Computed values

compound	system	functional	minimum Ar–Li interatomic distance in charge state +3 [Å]
ferroelectric LiNbO3	Ar_i	hybrid DFT (HSE06)	2.17